First-principles data

BEEF-vdW (VASP) gives O/Zr(0001) after exposure to 100 L of O₂ at 300 K an adsorption energy of the last O atoms added of -4.60 eV and a ⟨E_ads(O)⟩ of -5.37 eV.
BEEF-vdW (VASP) predicts that chemisorbed O on 1 ML Rh/Pt(111) after dosing 1000 L of O₂ at 400 K has an adsorption energy of the last O atoms added of -1.44 eV and a ⟨E_ads(O)⟩ of -1.83 eV.
the mean of r2SCAN and BEEF-vdW predicts that O/Co(0001) after exposure to 30 L of O₂ at 200 K (remark: a bulk oxide is more stable) has an adsorption energy of the last O atoms added of -1.45 eV and a ⟨E_ads(O)⟩ of -2.40 eV.
BEEF-vdW (VASP, hop ceiling: 3, runs: 64) predicts that O/W(110) after exposure to 1.38 L of O₂ at 300 K has an adsorption energy of the last O atoms added of -3.92 eV and a ⟨E_ads(O)⟩ of -3.94 eV.
BEEF-vdW (VASP) gives oxygen on Ti(0001), after 100 L of O2 at 350 K an adsorption energy of the last O atoms added of -4.21 eV and a ⟨E_ads(O)⟩ of -5.20 eV.